Computed values

Crystal, Space group, System, Method, Remark, Result
orthorhombic SrTi₂Nb₂O₆, "Cmmm, #65", -, GGA-PBEsol, -, length of lattice vector a 5.735 Å; lattice constant b 5.749 Å; cell length c 8.014 Å
orthorhombic NbWMo₄, "Cmm2, #35", "(010) surface, 6.7-Å-thick slab", r²SCAN, -, N(E) within ~0.2 eV of EF 0.857 states/eV per atom
triclinic PdSe₆I₂, "P-1, #2", "two-dimensional crystal, number of layers: 4", r2SCAN+D3(BJ)-ATM, -, IP 5.69 eV
Bi3Te2S, P-3m1, "Co substituting for Bi (next to 6 Te), 1 in 18", rVV10, doubtful, ΔE_sub 1.48 eV
τ-manganese aluminum, "P4/mmm, #123", -, optB86b-vdW, -, net magnetic moment μ 1.18 μB per atom
monoclinic In₂GaAlP₂As₂, "C2, #5", -, GGA-PBEsol, -, Voigt–Reuss–Hill shear modulus 36.40 GPa; Young's modulus (Voigt–Reuss–Hill average) 92.88 GPa; mixing enthalpy with respect to Fmm2 Ga₃AlP₂As₂ and Fmm2 In₃AlP₂As₂ 2.063 meV atom⁻¹; Voigt-Reuss-Hill Poisson ratio ν_VRH 0.276; empirically predicted hardness HV 5.496 GPa; longitudinal acoustic velocity (polycrystalline average) 5.020 km s⁻¹
monoclinic Sc₈P₃S₄, "C2/m, #12", "Se-on-P substitution (site 2 of 2), 1 of 6 replaced", HSE, -, N(E) within ~0.4 eV of EF 0.330 states/eV per atom
monoclinic Ca₂MnBr₆, "C2/m, #12", -, PBEsol+DMFT, -, maximum dynamically screened moment of a d shell in the paramagnetic state 4.879 μ_B; highest instantaneous on-site magnetic moment of the d electrons 4.891 μ_B
trigonal Ta₄MoSi₃C₈, "P3m1, #156", "neutral C vacancy (site 4 of 8), 48-site supercell", HSE, -, N(E) within ~0.4 eV of EF 0.321 states/eV per atom
cubic YLuF₆, "Fm-3m, #225", -, r²SCAN, -, average electron effective mass 0.64 mₑ
GaAl5PAs5, Pmm2, "neutral Al-on-As antisite (site 2 of 5), 24-atom cell, from the pure elements", HSE, doubtful: it includes the strain energy of another functional's geometry, E_f 3.60 eV
rhombohedral Hf₃Zr₄TiN₈, "R-3m, #166", "C-on-N substitution (next to 3 Hf and 3 Zr), 1 of 16 replaced", HSE, doubtful: it includes the strain energy of another functional's geometry, ΔE_sub 1.30 eV